DFT results

Calculations on the surface reaction MoO2Cl2_ads → MoO2Cl_ads + Cl_ads on Mo(321) with 5.4 × 10¹⁴ cm⁻² of preadsorbed Al (in-plane cell area 1.11 nm²) with RPBE//rev-vdW-DF2 (remark: it may split as it lands) yield a forward barrier E_a,fwd, referenced to the adsorbed reactant of 0.47 eV.

With r2SCAN+rVV10//rev-vdW-DF2, we obtain for the reaction SiH3N(CH3)2* → N(CH3)2* + SiH3* on Ni/Si-terminated NiSi(111) precovered with 1.3 iPr-amd per nm² (1.54 nm² cell, iPr-amd: N,N'-diisopropylacetamidinate) (remark: the same calculation in rev-vdW-DF2 missed its lab check on clean surfaces' barriers; an adsorbed state may be short-lived; only an estimate, as no saddle converged) a forward barrier E_a,fwd, referenced to the adsorbed reactant of 0.11 eV.